{"compound": "AlGa3BAs5", "space_group": "Cm, #8", "system": "Sn(Ga) defect (site 2 of 3), 1 in every 15 substituted", "method": "MACE-MPA-0 (machine-learned potential)", "energy of substitution [eV]": 0.81}
{"compound": "Na3CrH6", "space_group": "R-3", "system": "Mn substituting for Cr, 1 in 7", "method": "r2SCAN", "a-axis lattice constant [Å]": 5.426, "length of lattice vector c [Å]": 13.08, "mean distance between the dopant and its 6 nearest neighbours [Å]": 1.651, "relative variation of the volume per atom [%]": -0.724}
{"compound": "ordered In0.5Al0.5S", "space_group": "I4/mcm, #140", "system": "(100) surface, 3.9 Å thin film", "method": "HSE06", "theoretical energy gap [eV]": 1.02}
{"compound": "Pd2Te3", "space_group": "R-3, #148", "method": "rev-vdW-DF2", "electronic density of states near the Fermi level (within about 0.4 eV) [states/eV per atom]": 0.517}
{"compound": "NiPtZr2Ge4", "space_group": "Pm, #6", "system": "neutral V(Pt) defect, supercell size: 32 atoms", "method": "PBEsol", "remark": "doubtful: the cell, or its vacuum, may be too small for this result", "average outward relaxation of the first-neighbor shell around the defect [Å]": -0.258, "largest atomic shift in the host crystal [Å]": 0.722}
{"compound": "ordered GaSe0.5S0.5", "space_group": "Pm, #6", "system": "two-dimensional crystal, number of layers: 2", "method": "rVV10", "conduction-band effective mass [m_e]": 0.16}
{"compound": "Ga2InY5", "space_group": "Fmmm, #69", "method": "r2SCAN", "electronic density of states near the Fermi level (within about 0.4 eV) [states/eV per atom]": 0.833}
{"compound": "V5BGe3", "space_group": "P6_3/mcm, #193", "system": "Al(B) defect, 1 in every 4 substituted", "method": "HSE06", "electronic density of states near the Fermi level (within about 0.4 eV) [states/eV per atom]": 0.451}
{"compound": "BiMgRb", "space_group": "P4/nmm, #129", "system": "neutral V(Bi) defect, 24-site supercell, all Δμ = 0 relative to the elemental phases", "method": "BLYP", "remark": "doubtful: it includes the strain energy of another functional's geometry", "formation energy E_f [eV]": 2.73}
{"compound": "Pd3Rh", "space_group": "I4/mmm, #139", "system": "Pt(Pd) defect (site 1 of 2), 1 in every 24 substituted", "method": "MACE-MPA-0 (machine-learned potential)", "energy of substitution [eV]": -0.18}
{"compound": "SiTe2", "system": "Al substituting for Si in a sheet, 1 in 8", "method": "TM", "work function [eV]": 5.21}
{"compound": "AlAuTi", "space_group": "I4mm, #107", "system": "(110) surface, 8.3 Å thin film", "method": "rVV10+SOC", "remark": "doubtful: it includes the strain energy of another functional's geometry", "surface energy γ [J m-2]": 1.59}
{"compound": "InFeTi2", "space_group": "P4/mmm, #123", "system": "(110) surface, 6.1 Å thin film", "method": "LDA", "work function [eV]": 4.47}
{"compound": "CrLiRbO4", "space_group": "P6_3, #173", "system": "F(O) defect (5-fold site), 1 in every 24 substituted", "method": "OFR2", "theoretical maximum bandgap in the neighbourhood of the Fermi energy [eV]": 2.545}
{"compound": "La2BiO2", "space_group": "I4/mmm", "system": "Y substituting for Bi, 1 in 5", "method": "r2SCAN", "electronic density of states near the Fermi level (within about 0.4 eV) [states/eV per atom]": 0.195}
{"compound": "cobalt arsenide sulfide", "space_group": "Pmn2_1, #31", "system": "(010) surface, 4.5 Å thin film", "method": "r2SCAN", "remark": "doubtful", "work function [eV]": 4.73}